Simulation summary

1. Sr2Ti3O8 in C2/m: TPSS E_form -3.16 eV/atom